Calculated properties

According to r2SCAN meta-GGA, a Zn atom (bonded to 4 O; to 5 O without the defect; 3.27 Å from the defect) at interstitial H (charge -1; as H on metal; nearest metals Zn at 1.6 Å, In at 2.2 Å, Zn at 2.4 Å, In at 3.1 Å and Zn at 3.1 Å) in amorphous In-Zn-O with In:Zn = 1:2 (remark: such values missed their lab check; a learned potential made the glass; usually not the lowest form at this charge) has a quadrupole coupling C_Q of ⁶⁷Zn of 34.4 MHz and a field-gradient asymmetry η of 0.25.
At the r²SCAN with semicore states level, a Zn atom (bonded to 4 O at 1.95 to 1.98 Å) in amorphous In-Ga-Zn oxide (In:Ga:Zn = 1:3:6) (defect-free, quenched sample 5) (remark: such values missed their lab check; a learned potential made the glass) shows a quadrupole coupling C_Q of ⁶⁷Zn of 11.5 MHz.
At the LAK on r²SCAN geometries level, a Zn atom (bonded to 5 O at 1.93 to 2.49 Å) in amorphous Ga-Zn-O with Ga:Zn = 1:5 (no defects, quench #7) (remark: such values missed their lab check; a learned potential made the glass) shows a quadrupole coupling C_Q of ⁶⁷Zn of -29.6 MHz.
According to r2SCAN meta-GGA, a Zn atom (with a share of the trapped electrons; neighbours O at 1.94, 1.97 and 2.35 Å; nearest metal Ga at 2.39 Å; 3.24 Å from the defect) at an O vacancy holding one H (charge -1; as H on metal; the missing O was bonded to 1 In and 3 Zn; nearest metals Zn at 2.0 Å, Zn at 2.2 Å, In at 2.2 Å, Zn at 2.4 Å and Zn at 3.2 Å) in a-In–Ga–Zn–O with cation ratio In:Ga:Zn = 2:1:3 (remark: such values missed their lab check; a learned potential made the glass; it may ionize in a larger cell; metals trap two of the electrons, and in HSE06 such forms are almost never as stable as charge +1) has a quadrupole coupling C_Q of ⁶⁷Zn of 28.0 MHz and a field-gradient asymmetry η of 0.59.
According to LAK on r²SCAN geometries, a Zn atom (bonded to 4 O; 3.58 Å from the defect) at an O vacancy holding one H (charge -1; as H on metal; the missing O was bonded to 1 In, 1 Ga and 2 Zn; nearest metals Ga at 2.0 Å, Zn at 2.1 Å, Zn at 2.1 Å, In at 2.5 Å and Ga at 3.3 Å) in a-In–Ga–Zn–O with cation ratio In:Ga:Zn = 3:1:2 (remark: such values missed their lab check; a learned potential made the glass; it may ionize in a larger cell; metals trap two of the electrons, and in HSE06 such forms are almost never as stable as charge +1) has a quadrupole coupling C_Q of ⁶⁷Zn of -20.7 MHz.
According to HSE06 on r²SCAN geometries, a Zn atom (bonded to 5 O; 2.56 Å from the defect) at interstitial H (charge +1; as a hydroxyl; nearest metals Ga at 2.4 Å, Zn at 2.6 Å, Zn at 2.6 Å, Ga at 2.6 Å and Zn at 2.7 Å) in amorphous Ga-Zn oxide (Ga:Zn = 1:1) (remark: such values missed their lab check; a learned potential made the glass) has a quadrupole coupling C_Q of ⁶⁷Zn of -38.2 MHz.
At the r2SCAN meta-GGA level, a Zn atom (bonded to 4 O; 3.81 Å from the defect) at an O vacancy (charge +2; the missing O was bonded to 1 Ga and 2 Zn; nearest metals Zn at 1.7 Å, Ga at 2.6 Å, Zn at 3.1 Å, Zn at 3.2 Å and Ga at 3.3 Å) in amorphous Ga-Zn-O with Ga:Zn = 1:2 (remark: such values missed their lab check; a learned potential made the glass) shows a quadrupole coupling C_Q of ⁶⁷Zn of 27.4 MHz and a field-gradient asymmetry η of 0.20.
According to r²SCAN with semicore states, a Zn atom (bonded to 4 O at 1.91 to 2.05 Å) in amorphous In-Zn-O with In:Zn = 5:1 (no defects, quench #6) (remark: such values missed their lab check; a learned potential made the glass) has a quadrupole coupling C_Q of ⁶⁷Zn of 25.4 MHz.
At the r2SCAN meta-GGA level, a Zn atom (bonded to 4 O; 3.69 Å from the defect) at an O vacancy holding one H (charge +1; as H on metal; the missing O was bonded to 4 Zn; nearest metals Zn at 1.9 Å, Zn at 2.0 Å, Zn at 2.0 Å, Zn at 2.6 Å and In at 3.0 Å) in amorphous In-Zn-O with In:Zn = 1:5 (remark: such values missed their lab check; a learned potential made the glass) shows a quadrupole coupling C_Q of ⁶⁷Zn of -37.9 MHz and a field-gradient asymmetry η of 0.89.
At the HSE06 on r²SCAN geometries level, a Zn atom (bonded to 4 O; to 5 O without the defect; 2.67 Å from the defect) at interstitial H (charge -1; as a hydroxyl; nearest metals Zn at 2.5 Å, Zn at 2.7 Å, Zn at 2.8 Å, Zn at 2.8 Å and Ga at 3.0 Å) in a-In–Ga–Zn–O with cation ratio In:Ga:Zn = 1:1:4 (remark: such values missed their lab check; a learned potential made the glass; metals trap two of the electrons, and in HSE06 such forms are almost never as stable as charge +1) shows a quadrupole coupling C_Q of ⁶⁷Zn of -27.3 MHz.
At the r²SCAN with semicore states level, a Zn atom (bonded to 5 O at 2.03 to 2.12 Å) in a-In–Ga–Zn–O with cation ratio In:Ga:Zn = 2:3:1 (no defects, quench #3) (remark: such values missed their lab check; a learned potential made the glass) shows a quadrupole coupling C_Q of ⁶⁷Zn of 19.5 MHz.
According to LAK on r²SCAN geometries, a Zn atom (bonded to 4 O; 2.77 Å from the defect) at an O vacancy (charge +2; the missing O was bonded to 1 In and 2 Ga; nearest metals Ga at 2.0 Å, In at 2.6 Å, Zn at 2.8 Å, Ga at 2.8 Å and Ga at 3.2 Å) in a-InGaZnO4 at a low density of 5.24 g/cm³ (remark: such values missed their lab check; a learned potential made the glass; includes a lasting rearrangement of the glass) has a quadrupole coupling C_Q of ⁶⁷Zn of -35.6 MHz.
At the r2SCAN meta-GGA level, a Zn atom (bonded to 4 O; 3.99 Å from the defect) at an O vacancy (charge 0; the missing O was bonded to 2 In and 1 Zn; nearest metals In at 1.5 Å, In at 1.9 Å, Zn at 2.1 Å, Zn at 3.6 Å and In at 3.6 Å) in amorphous In-Zn-O with In:Zn = 2:1 (remark: such values missed their lab check; a learned potential made the glass; includes a lasting rearrangement of the glass) shows a quadrupole coupling C_Q of ⁶⁷Zn of 32.7 MHz and a field-gradient asymmetry η of 0.27.
According to r²SCAN with semicore states, a Zn atom (bonded to 4 O at 1.99 to 2.01 Å) in amorphous In-Zn-O with In:Zn = 1:1 (no defects, quench #7) (remark: such values missed their lab check; a learned potential made the glass) has a quadrupole coupling C_Q of ⁶⁷Zn of 10.2 MHz.
At the HSE06 on r²SCAN geometries level, a Zn atom (bonded to 4 O; 3.93 Å from the defect) at two interstitial H from a split H2 (charge 0; as one H on metal and a hydroxyl; the metals nearest to either H are Zn at 1.6 Å, Zn at 1.7 Å, Zn at 2.5 Å, Zn at 2.5 Å and In at 2.7 Å) in amorphous In-Zn oxide (In:Zn = 1:3) (remark: such values missed their lab check; a learned potential made the glass; includes a lasting rearrangement of the glass) shows a quadrupole coupling C_Q of ⁶⁷Zn of -16.6 MHz.
At the r²SCAN with semicore states level, a Zn atom (bonded to 4 O at 1.91 to 2.15 Å) in a-In–Ga–Zn–O with cation ratio In:Ga:Zn = 5:1:6 (no defects, quench #6) (remark: such values missed their lab check; a learned potential made the glass) shows a quadrupole coupling C_Q of ⁶⁷Zn of 27.4 MHz.